We ran r²SCAN+rVV10 on the reaction CF3COOH → O2CCF3* + H* (opening one of the surface's Si-O bonds) on methyl-terminated amorphous SiO2 with residual OH (2.8 Si-CH3 and 1.4 OH per nm²), a model of SiOCH (1.45 nm² cell) (remark: one patch of a glass that a learned potential made; the slab may have a lower form) and found that its H-O distance at the transition state (a bond that the reaction forms) is 0.99 Å, its O-Si distance at the transition state (a bond that the reaction forms) is 1.77 Å, its O-H distance at the transition state (a bond that the reaction breaks) is 1.66 Å, its O-Si distance at the transition state (a bond that the reaction breaks) is 2.29 Å and its lower bound on the transition state's imaginary frequency is 105 cm-1.

We ran r²SCAN+rVV10 on the reaction C3H9OSi* + H* → C3H10OSi at a full inhibitor layer of hexamethyldisilazane (bound by SiMe3(NHSiMe3) + H* → SiC3H9* + SiC3H11N; 2.5 per nm²) on amorphous HfO2 with 6.7×10¹⁴ OH/cm² (1.19 nm² cell) (remark: one patch of a glass that a learned potential made) and found that its H-O distance at the transition state (a bond that the reaction forms) is 1.11 Å, its O-H distance at the transition state (a bond that the reaction breaks) is 1.35 Å, its O-Hf distance at the transition state (a bond that the reaction breaks) is 2.19 Å, its lower bound on the transition state's imaginary frequency is 369 cm-1 and its zero-point correction to the activation barrier is -0.09 eV.

We ran r²SCAN+rVV10 on the reaction O-H* + O-Si(OEt)3* → (O)2Si(OEt)2* + EtOH (later ligand exchange; following O-H* + Si(OEt)4 → O-Si(OEt)3* + EtOH; the grafted Si is bonded to one O of the surface) on α-Al2O3(0001), hydroxylated, 15.3 bridging OH groups/nm² (1.37 nm² cell) and found that its H-O distance at the transition state (a bond that the reaction forms) is 1.75 Å, its Si-O distance at the transition state (a bond that the reaction forms) is 1.79 Å, its O-H distance at the transition state (a bond that the reaction breaks) is 0.99 Å, its Si-O distance at the transition state (a bond that the reaction breaks) is 1.75 Å and its lower bound on the transition state's imaginary frequency is 704 cm-1.

When the reaction N-H* + Hf(OiPr)4 → N-Hf(OiPr)3* + iPrOH (Hf(OiPr)4 = tetraisopropoxohafnium) on amorphous Si3N4, surface groups: 4.3 NH2/nm² + 4.3 NH/nm² (2.33 nm² cell) is calculated with r²SCAN+rVV10 (remark: one patch of a glass that a learned potential made; the slab has a lower form), the H-O distance at the transition state (a bond that the reaction forms) is 1.16 Å, the Hf-N distance at the transition state (a bond that the reaction forms) is 2.28 Å, the N-H distance at the transition state (a bond that the reaction breaks) is 1.36 Å, the Hf-O distance at the transition state (a bond that the reaction breaks) is 2.28 Å, the lower bound on the transition state's imaginary frequency is 773 cm-1 and the zero-point correction to the transition-state energy (relative to the separated reactants) is -0.02 eV.